r2SCAN+U predicts that MgTaV2O6 (space group P1) has a calculated band gap of 0.6 eV.